{"compound": "α-quartz SiO2(0001) with 9.7 geminal silanols per nm², after 6.3 exchanges per nm² of OH for F", "system": "one impact of a neutral 25 eV Ar atom, incident along the normal, aimed at a point 0.1 Å from the highest Si atom, on a line that passes 1.10 Å from F 0.1 Å above the top and 1.50 Å from O 0.4 Å below the top, slab at 0 K, depths below the host's highest atom, negative above it", "method": "r²SCAN molecular dynamics", "remark": "the total energy wasn't well conserved; one trajectory, not a mean", "change in potential energy ΔU at t = 81.1 fs [eV]": 14.42, "change in potential energy ΔU at t = 108.1 fs [eV]": 13.24, "change in potential energy ΔU at t = 135 fs [eV]": 11.34, "change in potential energy ΔU at t = 160.3 fs [eV]": 11.04, "change in potential energy ΔU at t = 186.3 fs [eV]": 10.81, "change in potential energy ΔU at t = 226.7 fs [eV]": 9.31}
{"compound": "rearranged form of amorphous HfO2 with F, then modified (O replaced by 2 F: 1.7 per nm²)", "system": "recoil ejection of HfF from the surface, centre-of-mass kick of 18.64 eV on HfF along the outward normal, anchored by 5 Hf-O and 2 Hf-F bonds, Hf lying 3.35 Å under the highest atom, 1.19 nm² cell, 0 K, one trajectory", "method": "r²SCAN molecular dynamics", "remark": "may be off, as the trajectory didn't conserve energy well; a learned potential made the glass", "change in potential energy ΔU at t = 13.77 fs [eV]": 1.99, "change in potential energy ΔU at t = 25.37 fs [eV]": 4.01, "change in potential energy ΔU at t = 39.99 fs [eV]": 5.59, "change in potential energy ΔU at t = 57.12 fs [eV]": 6.48, "change in potential energy ΔU at t = 76.79 fs [eV]": 8.17, "change in potential energy ΔU at t = 96.63 fs [eV]": 9.58}
{"compound": "pristine TiN(100)", "system": "one impact of a neutral 50 eV Ar atom, incident at 75° from the normal, on a line that passes 1.24 Å from N at the top and 1.97 Å from Ti 0.2 Å below the top, slab at 0 K, depths below the host's highest atom, negative above it", "method": "r²SCAN molecular dynamics", "remark": "one trajectory, not a mean", "change in potential energy ΔU at t = 0.8 fs [eV]": -0.02, "change in potential energy ΔU at t = 5 fs [eV]": -0.03, "change in potential energy ΔU at t = 9.2 fs [eV]": -0.04, "change in potential energy ΔU at t = 13.4 fs [eV]": -0.04, "change in potential energy ΔU at t = 17.6 fs [eV]": -0.04, "change in potential energy ΔU at t = 21.8 fs [eV]": -0.05}
{"compound": "initially bare Si(111), with adatoms and rest atoms (2×2), then modified (added H: 2.6 per nm²)", "system": "recoil ejection of SiH from the surface, 8.937 eV of recoil energy imparted along the outward normal to the entire SiH moiety, attached via 3 Si–Si bonds with its Si lying 2.86 Å beneath the topmost atom, 1.54 nm² simulation cell, 0 K, single run", "method": "r²SCAN molecular dynamics", "change in potential energy ΔU at t = 7.12 fs [eV]": 0.98, "change in potential energy ΔU at t = 14.88 fs [eV]": 3.18, "change in potential energy ΔU at t = 24.45 fs [eV]": 5.29, "change in potential energy ΔU at t = 36.15 fs [eV]": 6.41, "change in potential energy ΔU at t = 52.06 fs [eV]": 6.97, "change in potential energy ΔU at t = 75.76 fs [eV]": 7.34}
{"compound": "initially clean Al(110) with 8.9 Cl atoms added per nm²", "system": "recoil ejection of AlCl2 from the surface, individual trajectory after a 3.123 eV surface-normal kick toward the vacuum on AlCl2 as a whole, linked to the slab by 2 Al–Cl bonds, its Al located 1.66 Å below the uppermost atom, 0.90 nm² cell at 0 K", "method": "r²SCAN molecular dynamics", "remark": "may be off, as the trajectory didn't conserve energy well", "change in potential energy ΔU at t = 251.86 fs [eV]": 1.46, "change in potential energy ΔU at t = 318.06 fs [eV]": 1.74, "change in potential energy ΔU at t = 582.97 fs [eV]": 1.89}
{"compound": "MgO(100) with 2 F substituted for each O at 2.8 per nm², from the bare surface", "system": "recoil ejection of MgF4 from the surface, kick along the outward normal to the group MgF4 as a whole with ligands that it shared with its neighbours, which has 4 F-Mg bonds to the surface and whose Mg is outermost, 1.41 nm² cell at 0 K, one trajectory after a recoil of 17.76 eV", "method": "r²SCAN molecular dynamics", "remark": "the fragment may still share charge with the slab where its flight was stopped", "change in potential energy ΔU at t = 8.98 fs [eV]": 1.89, "change in potential energy ΔU at t = 19.59 fs [eV]": 4.54, "change in potential energy ΔU at t = 28.74 fs [eV]": 6.27, "change in potential energy ΔU at t = 40.22 fs [eV]": 8.03, "change in potential energy ΔU at t = 54.34 fs [eV]": 9.58}
{"compound": "single WSe2 sheet", "system": "one impact of a neutral 25 eV Ar atom, normal incidence, on a line 1.12 Å from Se at the top and 1.16 Å from W 1.7 Å below the top, slab at 0 K, depth measured down from the highest host atom, negative above it", "method": "r²SCAN molecular dynamics", "remark": "one trajectory, not a mean", "change in potential energy ΔU at t = 459.4 fs [eV]": 8.61}
{"compound": "amorphous Al2O3 (bare surface)", "system": "one impact of a neutral 25 eV Ar atom, normal incidence, impact parameters 0.79 Å to O (0.6 Å deep) and 0.88 Å to Al (1.2 Å deep), slab at 0 K, depth measured from the topmost host atom, positive inward", "method": "r²SCAN molecular dynamics", "remark": "one trajectory, not a mean; a learned potential made the glass", "change in potential energy ΔU at t = 56.5 fs [eV]": 13.24, "change in potential energy ΔU at t = 78 fs [eV]": 11.78, "change in potential energy ΔU at t = 99.2 fs [eV]": 12.35, "change in potential energy ΔU at t = 122.4 fs [eV]": 12.39, "change in potential energy ΔU at t = 143.9 fs [eV]": 10.16, "change in potential energy ΔU at t = 167 fs [eV]": 10.31}